{"formula": "GeAs2Se4", "sg": "R-3m", "xc": "r2SCAN+D4", "vacuum level difference across the freestanding monolayer [eV]": 0.00}
{"formula": "tetragonal bismuth oxybromide", "xc": "r2SCAN+rVV10", "vacuum level difference across the freestanding monolayer [eV]": 0.00}
{"formula": "Sb₂AsSe₂", "sg": "C2/m", "xc": "r2SCAN+D4", "vacuum level difference across the freestanding monolayer [eV]": 0.00}
{"formula": "Sb₂TeSe₂", "sg": "R3m", "xc": "r2SCAN+D4", "vacuum level difference across the freestanding monolayer [eV]": 0.55}
{"formula": "tetradymite (Bi2Te2S)", "sg": "R-3m", "xc": "vdW-DF-cx", "vacuum level difference across the freestanding monolayer [eV]": 0.00}